Computed values

C (Fd-3m), interstitial N, charge 0, spin 1/2, about C2v symmetry, nucleus: C with 4 C at 1.42 to 1.58 Å, 1.42 Å from the atom with the most spin, mean of 2 alike
functional: HSE06
A(¹³C) principal value (smallest in magnitude): -23.7 MHz
principal ¹³C hyperfine coupling constant of intermediate magnitude: -25.8 MHz
largest-magnitude principal component of the carbon-13 HFC tensor: -29.0 MHz
part of the ¹³C hyperfine constant a_iso due to core-electron spin polarization: 3.53 MHz

4H-SiC (P6₃mc), Cu(Si), 4H polytype, charge 0, spin 3/2, on the hexagonal site of Si, about C3v symmetry, nucleus: C with 3 Si at 1.86 Å and 1 Cu at 2.02 Å, 2.02 Å from the atom with the most spin
functional: HSE06
A(¹³C) principal value (smallest in magnitude): 11.4 MHz
principal ¹³C hyperfine coupling constant of intermediate magnitude: 11.4 MHz
largest-magnitude principal component of the carbon-13 HFC tensor: 45.7 MHz
part of the ¹³C hyperfine constant a_iso due to core-electron spin polarization: -14.5 MHz